Calculated properties

According to RPBE ΔSCF on r²SCAN+rVV10 geometries, an N atom (bonded to 2 H and C, and to Mo of the surface) of intact adsorbed tBuNH2 on bare Mo(110) (coverage 0.89 per nm²) (remark: not checked against measurements) has a core-level N 1s binding-energy shift (relative to N bonded to 2 H and C in gaseous tBuNH2, after adding the adsorbate-free surface's work function) of -0.31 eV. At the RPBE ΔSCF on r²SCAN+rVV10 geometries level, an N atom (bonded to 2 C and Hf; N-C 1.45 Å, N-Hf 2.04 Å) of intact adsorbed Hf(NEtMe)4 on clean Cu(111) (surface coverage 0.67 nm⁻²) (remark: not checked against measurements) shows a core-level N 1s binding-energy shift (relative to N bonded to 2 C and Hf in gaseous Hf(NEtMe)4, after adding the adsorbate-free surface's work function) of -0.15 eV. At the r²SCAN ΔSCF on HSE06 geometries level, an N atom (bonded to 1 Ge at 1.87 Å and 3 Ga at 1.97 to 2.02 Å; bonded to the added Ge; 1.4 Å into the GaN from the interface at the Ga face (0001) of GaN) at a Ga dangling bond (backed by three N) with Ge in place of the Ga (charge +1; spin moment 1 μB; 0.7 Å into the GaN from the interface at the Ga face (0001) of GaN) in a stack of SiO2 on the polar faces of GaN (remark: atoms' shifts narrowly missed their lab check; one small model of the interface; the mean of any spin-split line) shows a core-level N 1s binding-energy shift (relative to the mean line inside the GaN without the defect) of 0.60 eV. According to HSE06 ΔSCF on r²SCAN+rVV10 geometries, an N atom (in N2, which has no bond to the surface; bonded to N; one of 2 alike) of reacted N2O (split into N2 (with no bond to the surface) and O (on Si)) on hydrogen-passivated Si(110) surface with one H per outermost Si atom (surface coverage 0.80 nm⁻²) (remark: not checked against measurements; other products may be lower; less sure, as electrons probably drifted into a level that the hole pulls down; a charge-transfer final state, so the main line may lie higher) has a core-level N 1s binding-energy shift (relative to N bonded to N in gaseous N2O) of -2.31 eV. At the RPBE ΔSCF on r²SCAN+rVV10 geometries level, an N atom (in C6H18N3Sn; bonded to 2 C and Sn, and to Ti of the surface; one of 3 alike) of the adsorbed product of the step Sn(NMe2)4 → Sn(NMe2)3* + NMe2* on bare TiN(100) (coverage 0.86 per nm²) (remark: not checked against measurements; the product may have lower forms; the hole is probably overscreened in this small cell) shows a core-level N 1s binding-energy shift (relative to N bonded to 2 C and Sn in gaseous Sn(NMe2)4, after adding the adsorbate-free surface's work function) of -1.60 eV. At the HSE06 ΔSCF level, an N atom (bonded to 2 Si at 1.73 to 1.74 Å and 1 Ga at 1.88 Å; 2.9 Å from the defect's centre; 1.1 Å into the amorphous Si3N4 from the interface at the Ga face (0001) of GaN) at an N dangling bond (backed by two Si and one Ga) (charge -1; 1.3 Å into the amorphous Si3N4 from the interface at the Ga face (0001) of GaN) in a stack of Si3N4/GaN stack with interfaces on the polar GaN faces (remark: atoms' shifts narrowly missed their lab check; one small model of the interface) shows a core-level N 1s binding-energy shift (relative to the same atom without the defect) of -0.57 eV. According to HSE06 ΔSCF on r²SCAN+rVV10 geometries, an N atom (in C4H13N2Si; bonded to 2 C and Si; accepting an H bond from O) of the adsorbed product of the step O-H* + SiH(NMe2)3 → O-SiH(NMe2)2* + HNMe2 on (2×1)-reconstructed Ge(100) surface with one Ge–OH and one Ge–H per dimer, all Ge–OH on the same side of the row (surface coverage 0.78 nm⁻²) (remark: not checked against measurements; the product may have lower forms) has a core-level N 1s binding-energy shift (relative to N bonded to 2 C and Si in gaseous SiH(NMe2)3) of -0.28 eV. At the PBEsol ΔSCF on r²SCAN+rVV10 geometries level, an N atom (bonded to 2 C and Zr; one of 2 alike) of intact adsorbed Zr(NEtMe)4 on bare monoclinic ZrO2(-111) (coverage 0.75 per nm²) (remark: not checked against measurements) shows a core-level N 1s binding-energy shift (relative to N bonded to 2 C and Zr in gaseous Zr(NEtMe)4) of -0.46 eV. At the PBEsol ΔSCF on r²SCAN+rVV10 geometries level, an N atom (in NH2; bonded to 2 H, and to 2 W of the surface) of the adsorbed product of the step NH3 → NH2* + H* (NH3 dissociates at a bond to H) on W(110)-(2×1)-O (θ = 1/2, 3-fold hollow sites) (surface coverage 0.88 nm⁻²) (remark: not checked against measurements; the product may have lower forms) shows a core-level N 1s binding-energy shift (relative to N bonded to 3 H in gaseous NH3, after adding the adsorbate-free surface's work function) of -2.07 eV. At the r²SCAN ΔSCF level, Ga incorporated on the Al sublattice neighboring a N monovacancy in aluminum nitride (charge +3, atom: N with 1 Ga at 1.86 Å and 3 Al at 1.89 to 1.93 Å, 1.9 Å from the defect) (remark: such values missed their lab check) shows a core-level N 1s binding-energy shift (relative to the perfect crystal) of 1.72 eV, an initial-state part of the N 1s shift (relative to the perfect crystal) of 1.97 eV and a final-state (screening) part of the N 1s shift (relative to the perfect crystal) of -0.25 eV. At the r²SCAN ΔSCF level, Ge on Ga's site next to Mg on Ga's site in wurtzite GaN in P63mc (charge 0, atom: N with 1 Ge at 1.84 Å, 2 Ga at 1.95 to 1.96 Å and 1 Mg at 2.07 Å, 1.8 Å from the defect) (remark: such values missed their lab check) shows a core-level N 1s binding-energy shift (relative to the perfect crystal) of 0.03 eV, an initial-state part of the N 1s shift (relative to the perfect crystal) of -0.09 eV and a final-state (screening) part of the N 1s shift (relative to the perfect crystal) of 0.12 eV. According to HSE06 ΔSCF on r²SCAN geometries, B on the N site in boron nitride in F-43m (charge +4, atom: N with 5 B at 1.53 to 1.80 Å, 1.6 Å from the defect) (remark: such values missed their lab check) has a core-level N 1s binding-energy shift (relative to the perfect crystal) of 3.67 eV. According to r²SCAN ΔSCF on r²SCAN+rVV10 geometries, an N atom (in C6H18N3Sn; bonded to 2 C and Sn; accepting an H bond from O) of the adsorbed product of the step O-H* + Sn(NMe2)4 → O-Sn(NMe2)3* + HNMe2 on hydroxylated (-111) surface of monoclinic HfO2 (2.3 terminal OH/nm², 2.3 bridging OH/nm², 2.3 H2O/nm²) (surface coverage 0.76 nm⁻²) (remark: not checked against measurements; the product may have lower forms) has a core-level N 1s binding-energy shift (relative to N bonded to 2 C and Sn in gaseous Sn(NMe2)4) of -0.81 eV, an initial-state part of the N 1s shift (relative to N bonded to 2 C and Sn in gaseous Sn(NMe2)4) of 0.19 eV and a final-state (screening) part of the N 1s shift (relative to N bonded to 2 C and Sn in gaseous Sn(NMe2)4) of -1.00 eV. At the r²SCAN ΔSCF on r²SCAN+rVV10 geometries level, an N atom (in C11H24N3Zr; bonded to 2 C and Zr; N-C 1.44 to 1.45 Å, N-Zr 2.04 Å) of reacted ZrCp(NMe2)3 (turned into C11H24N3Zr (with H from the slab, on O)) on amorphous SiO2 bearing 4.1 OH groups per square nanometer (surface coverage 0.69 nm⁻²) (remark: not checked against measurements; one small patch, and a learned potential made the glass; the surface is metastable, as it has a lower form; other products may be lower) shows a core-level N 1s binding-energy shift (relative to N bonded to 2 C and Zr in gaseous ZrCp(NMe2)3, a mean over 3 such atoms) of 0.19 eV, an initial-state part of the N 1s shift (relative to N bonded to 2 C and Zr in gaseous ZrCp(NMe2)3, a mean over 3 such atoms) of 0.71 eV and a final-state (screening) part of the N 1s shift (relative to N bonded to 2 C and Zr in gaseous ZrCp(NMe2)3, a mean over 3 such atoms) of -0.52 eV. According to HSE06 ΔSCF on r²SCAN+rVV10 geometries, an N atom (bonded to 2 C and Si) of intact adsorbed SiH2(NEt2)2 on amorphous InGaZnO4 bearing 6.9 OH groups per square nanometer (surface coverage 0.43 nm⁻²) (remark: not checked against measurements; one small patch, and a learned potential made the glass; the surface is metastable, as it has a lower form; at best metastable, as a reacted form is lower; a bond of the surface opens) has a core-level N 1s binding-energy shift (relative to N bonded to 2 C and Si in gaseous SiH2(NEt2)2) of -1.03 eV. At the PBEsol ΔSCF on HSE06 geometries level, an N atom (bonded to 4 Ga at 1.86 to 2.01 Å; 3.2 Å from the defect's centre; 3.5 Å into the GaN from the interface at the N face (000-1) of GaN) at an N vacancy (charge +3; 3.6 Å into the GaN from the interface at the N face (000-1) of GaN) in a stack of pseudomorphic Al0.25Ga0.75N/GaN(0001) (remark: atoms' shifts narrowly missed their lab check; one small model of the interface; the alloy is an ordered stand-in) shows a core-level N 1s binding-energy shift (relative to the same atom without the defect) of 1.12 eV, an initial-state part of the N 1s shift (relative to the same atom without the defect) of 1.27 eV and a final-state (screening) part of the N 1s shift (relative to the same atom without the defect) of -0.15 eV. At the PBEsol ΔSCF on r²SCAN geometries level, N incorporated on the P sublattice neighboring O incorporated on the P sublattice in gallium phosphide (charge -1, atom: N with 4 Ga at 2.01 to 2.08 Å, part of the defect) (remark: such values missed their lab check; one k-point can split like atoms by about 0.3 eV) shows a core-level N 1s binding-energy shift (relative to N on P's site at charge 0) of -0.51 eV. According to r²SCAN ΔSCF on r²SCAN+rVV10 geometries, an N atom (bonded to 3 H, and to In of the surface) of intact adsorbed NH3 on clean InP(110) surface (surface coverage 0.68 nm⁻²) (remark: not checked against measurements) has a core-level N 1s binding-energy shift (relative to N bonded to 3 H in gaseous NH3) of -0.38 eV, an initial-state part of the N 1s shift (relative to N bonded to 3 H in gaseous NH3) of 2.47 eV and a final-state (screening) part of the N 1s shift (relative to N bonded to 3 H in gaseous NH3) of -2.85 eV. At the HSE06 ΔSCF level, an N atom (bonded to 2 Al at 1.90 to 1.91 Å and 2 Ga at 1.95 to 1.97 Å; 3.2 Å from the defect's centre; 4.1 Å into the Al0.25Ga0.75N from the interface at the Ga face (0001) of Al0.25Ga0.75N) at an N vacancy (charge +1; 4.0 Å into the Al0.25Ga0.75N from the interface at the Ga face (0001) of Al0.25Ga0.75N) in a stack of Al2O3 on Al0.25Ga0.75N(0001) (remark: atoms' shifts narrowly missed their lab check; one small model of the interface; the glass has partly ordered) shows a core-level N 1s binding-energy shift (relative to the same atom without the defect) of 0.35 eV.